Computed values

hexagonal PdSi2Y6 (No. 189) by DFT (r2SCAN) => reflectivity for light of wavelength 450 nm 44 %, reflectivity for light of wavelength 550 nm 40 %, reflectivity for light of wavelength 633 nm 42 %, reflectivity for light of wavelength 650 nm 43 %
hexagonal Al3PdTi2 (No. 194) by DFT (r2SCAN) => reflectivity for light of wavelength 450 nm 43 %, reflectivity for light of wavelength 550 nm 54 %, reflectivity for light of wavelength 633 nm 57 %, reflectivity for light of wavelength 650 nm 56 %
orthorhombic In6La5Sr (No. 71) by DFT (r2SCAN) => reflectivity for light of wavelength 450 nm 57 %, reflectivity for light of wavelength 550 nm 63 %, reflectivity for light of wavelength 633 nm 61 %, reflectivity for light of wavelength 650 nm 60 %
tetragonal CuP2Si (No. 122) by DFT (r2SCAN) => reflectivity for light of wavelength 450 nm 26 %, reflectivity for light of wavelength 550 nm 12 %, reflectivity for light of wavelength 633 nm 27 %, reflectivity for light of wavelength 650 nm 35 %
RaAgF6 (R-3m) by DFT (r2SCAN) => reflectivity for light of wavelength 450 nm 19 %, reflectivity for light of wavelength 550 nm 16 %, reflectivity for light of wavelength 633 nm 13 %, reflectivity for light of wavelength 650 nm 12 %
tetragonal GaRhSr (No. 129) by DFT (r2SCAN) => reflectivity for light of wavelength 450 nm 46 %, reflectivity for light of wavelength 550 nm 47 %, reflectivity for light of wavelength 633 nm 56 %, reflectivity for light of wavelength 650 nm 57 %
Hf3ZrN (Pm-3m) by DFT (r2SCAN) => reflectivity for light of wavelength 450 nm 47 %, reflectivity for light of wavelength 550 nm 49 %, reflectivity for light of wavelength 633 nm 55 %, reflectivity for light of wavelength 650 nm 55 %
tetragonal PdRhZnZr (No. 119) by DFT (r2SCAN) => reflectivity for light of wavelength 450 nm 49 %, reflectivity for light of wavelength 550 nm 50 %, reflectivity for light of wavelength 633 nm 51 %, reflectivity for light of wavelength 650 nm 51 %
rhombohedral Al7Ba3Mg2 (No. 166) by DFT (r2SCAN) => reflectivity for light of wavelength 450 nm 63 %, reflectivity for light of wavelength 550 nm 63 %, reflectivity for light of wavelength 633 nm 62 %, reflectivity for light of wavelength 650 nm 62 %
tetragonal Ga4Sm9 (No. 87) by DFT (r2SCAN) => reflectivity for light of wavelength 450 nm 53 %, reflectivity for light of wavelength 550 nm 54 %, reflectivity for light of wavelength 633 nm 56 %, reflectivity for light of wavelength 650 nm 56 %
orthorhombic Cu5GaY6 (No. 65) by DFT (r2SCAN) => reflectivity for light of wavelength 450 nm 36 %, reflectivity for light of wavelength 550 nm 41 %, reflectivity for light of wavelength 633 nm 45 %, reflectivity for light of wavelength 650 nm 46 %
Y5Cu4Zn (P4/mmm) by DFT (r2SCAN) => reflectivity for light of wavelength 450 nm 37 %, reflectivity for light of wavelength 550 nm 40 %, reflectivity for light of wavelength 633 nm 44 %, reflectivity for light of wavelength 650 nm 46 %
tetragonal Au2MgY3 (No. 123) by DFT (r2SCAN) => reflectivity for light of wavelength 450 nm 42 %, reflectivity for light of wavelength 550 nm 50 %, reflectivity for light of wavelength 633 nm 54 %, reflectivity for light of wavelength 650 nm 56 %
hexagonal Hf4InMgN2 (No. 187) by DFT (r2SCAN) => reflectivity for light of wavelength 450 nm 53 %, reflectivity for light of wavelength 550 nm 48 %, reflectivity for light of wavelength 633 nm 50 %, reflectivity for light of wavelength 650 nm 50 %
tetragonal CGeSc2Y (No. 123) by DFT (r2SCAN) => reflectivity for light of wavelength 450 nm 41 %, reflectivity for light of wavelength 550 nm 43 %, reflectivity for light of wavelength 633 nm 44 %, reflectivity for light of wavelength 650 nm 44 %
La6CuGa5 (Cmmm) by DFT (r2SCAN) => reflectivity for light of wavelength 450 nm 59 %, reflectivity for light of wavelength 550 nm 61 %, reflectivity for light of wavelength 633 nm 58 %, reflectivity for light of wavelength 650 nm 59 %
SnIr2Te6 (C2/m) by r²SCAN+rVV10 => reflectivity for light of wavelength 450 nm 51 %, reflectivity for light of wavelength 550 nm 48 %, reflectivity for light of wavelength 633 nm 47 %, reflectivity for light of wavelength 650 nm 47 %
monoclinic La6P2Sb3Te (No. 12) by r²SCAN+rVV10 => reflectivity for light of wavelength 450 nm 36 %, reflectivity for light of wavelength 550 nm 33 %, reflectivity for light of wavelength 633 nm 33 %, reflectivity for light of wavelength 650 nm 33 %
hexagonal AlCuTm (No. 189) by DFT (r2SCAN) => reflectivity for light of wavelength 450 nm 55 %, reflectivity for light of wavelength 550 nm 54 %, reflectivity for light of wavelength 633 nm 54 %, reflectivity for light of wavelength 650 nm 55 %
tetragonal Rh4YZn3 (No. 123) by DFT (r2SCAN) => reflectivity for light of wavelength 450 nm 49 %, reflectivity for light of wavelength 550 nm 51 %, reflectivity for light of wavelength 633 nm 53 %, reflectivity for light of wavelength 650 nm 53 %
rhombohedral Al2BaCa2Ga2 (No. 166) by DFT (r2SCAN) => reflectivity for light of wavelength 450 nm 55 %, reflectivity for light of wavelength 550 nm 57 %, reflectivity for light of wavelength 633 nm 56 %, reflectivity for light of wavelength 650 nm 55 %
Sr2MgZn3Si4 (P-4m2) by DFT (r2SCAN) => reflectivity for light of wavelength 450 nm 52 %, reflectivity for light of wavelength 550 nm 44 %, reflectivity for light of wavelength 633 nm 44 %, reflectivity for light of wavelength 650 nm 44 %
hexagonal Ge2Pt6Si (No. 189) by DFT (r2SCAN) => reflectivity for light of wavelength 450 nm 54 %, reflectivity for light of wavelength 550 nm 60 %, reflectivity for light of wavelength 633 nm 56 %, reflectivity for light of wavelength 650 nm 56 %
Mg3InGa3 (C2/m) by DFT (r2SCAN) => reflectivity for light of wavelength 450 nm 75 %, reflectivity for light of wavelength 550 nm 73 %, reflectivity for light of wavelength 633 nm 70 %, reflectivity for light of wavelength 650 nm 70 %